Simulation summary

P4S13 (space group P1) / r2SCAN+D4 / volume: 29.9 Å³/atom